Simulation summary

r2SCAN ΔSCF on r2SCAN+rVV10 geometries predicts that a Zr atom (in C6H18N3O3Zr; bonded to 3 N, and to 2 O of the surface) of the adsorbed product of the step O-Zr(NMe2)3* + O3 → O-Zr(NMe2)2(NMeCH2-OOOH)* (earlier: Zr(NMe2)4 binds at O-H and loses NMe2 as HNMe2) on hydroxylated monoclinic ZrO2(-111), with 4.5 bridging OH per nm² (coverage 0.75 per nm²) (remark: not checked against measurements; the product may have lower forms; less sure for a transition metal in a compound) has a core-level Zr 3d5/2 binding-energy shift (relative to Zr bonded to 4 N in gaseous Zr(NMe2)4) of 0.19 eV, an initial-state part of the Zr 3d5/2 shift (relative to Zr bonded to 4 N in gaseous Zr(NMe2)4) of 1.07 eV and a final-state (screening) part of the Zr 3d5/2 shift (relative to Zr bonded to 4 N in gaseous Zr(NMe2)4) of -0.88 eV.